At the r2SCAN+rVV10 level, AgBi2SbTe4 in P2/m shows an ε_2^inter(3 eV) of 9.3 and an ε_2^inter(5 eV) of 1.6. According to DFT-r2SCAN, Sc5Pd4Al in P4/mmm has an ε_2^inter(3 eV) of 6.2 and an ε_2^inter(5 eV) of 13.